Calculations on the (110) surface of BiReO4 in Cmcm with r2SCAN yield a surface energy of 0.99 J/m2.